DFT results

When GaAl2BP4 [Pm, no. 6] is calculated with hybrid DFT (HSE06), the enthalpy of formation is -0.47 eV/atom.

When ScSi2NbO8 [I-4m2, no. 119] is calculated with DFT (PBEsol), the C13 is 151.6 GPa, the C33 is 474.9 GPa, the C44 is 106.7 GPa, the Poisson's ratio (Hill) is 0.295, the longitudinal wave velocity of the polycrystalline aggregate is 9.250 km s⁻¹ and the vt (polycrystal) is 4.986 km s⁻¹.

When CdGaAsS [R3m] (+2% biaxial strain in the (0001) plane, other dimensions held) is calculated with DFT (r2SCAN), the average nearest-neighbor distance is 2.445 Å, the shortest As nearest-neighbour distance is 2.502 Å and the maximum distance from As to its first-shell neighbors is 2.635 Å.

When Pd2Si3 [P6_3/mmc, no. 194] (-1.2% uniaxial strain along [0001]) is calculated with DFT (LDA), the V/N is 15.2 Å^3/atom.